[r2SCAN+U] MnO₆Sr₂W [#14]: average spin moment m_s per Mn site including the moments it induces = 5 μB
[r2SCAN+U] CdCrF₆K [#163]: average spin moment m_s per Cr site including the moments it induces = 3 μB